First-principles data

## AgCuIn2Te4 (space group I-4, #82)
DFT (PBEsol) results
min. optical phonon freq. at Γ (imag. as negative): 39.47 cm^-1

## Sr2PdPtP2 (space group Pc, #7)
r2SCAN meta-GGA results
min. optical phonon freq. at Γ (imag. as negative): 77.00 cm^-1

## Cd2HgSeTe2 (space group Cm)
r2SCAN meta-GGA results
min. optical phonon freq. at Γ (imag. as negative): 25.37 cm^-1

## V4GaGeC2 (space group P-6m2, #187)
HSE06 hybrid DFT results
min. optical phonon freq. at Γ (imag. as negative): 110.1 cm^-1

## CsInBr3 (space group Imm2, #44), -1.5% (001) biaxial strain
r2SCAN meta-GGA results
min. optical phonon freq. at Γ (imag. as negative): 23.30 cm^-1
relative permittivity εr (electronic contribution, averaged over directions): 2.865
orientationally averaged refractive index in the long-wavelength limit: 1.693

## NiAg2Sn2 (space group P-6m2, #187), lattice parameters set to NiCu2Sn2 values
DFT (PBEsol) results
min. optical phonon freq. at Γ (imag. as negative): 96.29 cm^-1

## lead antimonate (space group C2/m, #12)
HSE06 hybrid DFT results
min. optical phonon freq. at Γ (imag. as negative): 48.64 cm^-1

## Sr2Au (space group Pnnm, #58)
PET-MAD-S 1.6 (machine-learned potential) results
min. optical phonon freq. at Γ (imag. as negative): 30.21 cm^-1

## Ta3CuAl2 (space group P2/m)
PET-OMat-S (machine-learned potential) results
min. optical phonon freq. at Γ (imag. as negative): 53.28 cm^-1

## CdY2Ag (space group P4/mmm, #123)
PET-MAD-S 1.6 (machine-learned potential) results
min. optical phonon freq. at Γ (imag. as negative): 85.21 cm^-1

## ThOHI (space group R-3m, #166)
DFT-LDA results
min. optical phonon freq. at Γ (imag. as negative): 51.02 cm^-1

## BiRhF6 (space group R-3, #148)
SevenNet-0 (machine-learned potential) results
min. optical phonon freq. at Γ (imag. as negative): 99.52 cm^-1

## InAlCl6 (space group C2), +1% biaxial strain in the (001) plane
HSE06+D3 results
min. optical phonon freq. at Γ (imag. as negative): 83.82 cm^-1

## MgTe (space group F-43m), -1% uniaxial strain along [110]
DFT (PBEsol) results
min. optical phonon freq. at Γ (imag. as negative): 238.8 cm^-1
mean κ_lat (T = 300 K): 10.68 W/(m·K)
lattice thermal conductivity (κxx + κyy + κzz)/3 at room temperature with one isotope per element: 11.02 W/(m·K)

## BaAg2P2 (space group I4/mmm, #139), lattice parameters set to BaCu2P2 values
PET-OMAD-S (machine-learned potential) results
min. optical phonon freq. at Γ (imag. as negative): 97.23 cm^-1

## Cs2NaZnF6 (space group Fm-3m, #225), at 8 GPa
HSEsol results
min. optical phonon freq. at Γ (imag. as negative): -383.1 cm^-1

## MgZn5S3Se3 (space group P3m1)
PET-MAD-S 1.6+D3(BJ) (machine-learned potential) results
min. optical phonon freq. at Γ (imag. as negative): 32.66 cm^-1

## AgCuAl2Se4 (space group I-4, #82)
LC-ωPBE results
min. optical phonon freq. at Γ (imag. as negative): 48.09 cm^-1

## AgCa2Br5 (space group C2/c, #15)
r2SCAN meta-GGA results
min. optical phonon freq. at Γ (imag. as negative): -32.18 cm^-1
relative permittivity εr (electronic contribution, averaged over directions): 3.789
orientationally averaged refractive index in the long-wavelength limit: 1.946

## ordered Mg0.5Zn0.5S0.25Se0.75 (space group R3m, #160), lattice parameters set to Cd2Zn2SSe3 values
r2SCAN meta-GGA results
min. optical phonon freq. at Γ (imag. as negative): 45.24 cm^-1

## Mg3CdS3Se (space group Cm)
r2SCAN meta-GGA results
min. optical phonon freq. at Γ (imag. as negative): 58.87 cm^-1

## AgCuHgSnSe4 (space group I-4, #82)
PET-OMAD-S (machine-learned potential) results
min. optical phonon freq. at Γ (imag. as negative): 26.48 cm^-1
mean κ_lat (T = 300 K): 0.908 W/(m·K)
300 K lattice thermal conductivity (LTC) transverse to the c axis: 0.940 W/(m·K)
phonon thermal conductivity along the c-axis at room temperature: 0.842 W/(m·K)
lattice thermal conductivity (κxx + κyy + κzz)/3 at room temperature with one isotope per element: 0.910 W/(m·K)

## Mg2SiO4 (space group Fd-3m), -2.4% biaxial strain in the (001) plane
r2SCAN meta-GGA results
min. optical phonon freq. at Γ (imag. as negative): 206.1 cm^-1
relative permittivity εr (electronic contribution, averaged over directions): 2.889
orientationally averaged refractive index in the long-wavelength limit: 1.700
optical birefringence (extraordinary minus ordinary): 0.016
expt.: unstrained Mg2SiO4 (forsterite): refractive index 1.65 (approximate mean index); unstrained Mg2SiO4 (forsterite, Pnma): size of the birefringence 0.035 (at 589 nm)

## CuCd2Zn3O6 (space group R3)
r2SCAN meta-GGA results
remark: doubtful: the run may have ended in a false, metastable or unconverged electronic or spin state
min. optical phonon freq. at Γ (imag. as negative): -1332 cm^-1

## NaAlPb2O6 (space group R3)
MACE-MPA-0 (machine-learned potential) results
min. optical phonon freq. at Γ (imag. as negative): 108.7 cm^-1

## ScSeF (space group C2/m, #12)
r2SCAN+D3(BJ) results
min. optical phonon freq. at Γ (imag. as negative): 89.95 cm^-1

## CdV2Te4 (space group C2/m, #12)
r2SCAN meta-GGA results
min. optical phonon freq. at Γ (imag. as negative): 47.04 cm^-1

## CsLuS2 (space group R-3m, #166)
r2SCAN meta-GGA results
min. optical phonon freq. at Γ (imag. as negative): 51.39 cm^-1

## SnSi3CGe3 (space group P3m1, #156)
r2SCAN meta-GGA results
min. optical phonon freq. at Γ (imag. as negative): 62.45 cm^-1

## Zr2Cu3In2 (space group R-3m, #166)
DFT (PBEsol) results
min. optical phonon freq. at Γ (imag. as negative): 33.80 cm^-1

## TiVCo2Bi2 (space group P-4m2, #115), lattice parameters set to TiVCo2Sb2 values
DFT (PBEsol) results
min. optical phonon freq. at Γ (imag. as negative): 57.79 cm^-1

## MoNiAl2 (space group Fm-3m, #225), +1% (001) biaxial strain
EAM (force field) results
min. optical phonon freq. at Γ (imag. as negative): 162.8 cm^-1